DFT results

Crystal & Space group & Functional & Result \\
\hline
BaMg10Al2 & Fmmm & r2SCAN meta-GGA & width of hyperbolic range 0.00 eV; mean interband ε2 from 800 to 2500 nm 67 \\
LaY2Fe & Pnma & r2SCAN meta-GGA & largest spin moment within a sphere 1.93 μB; best other order less best altermagnet -23 meV per magnetic atom \\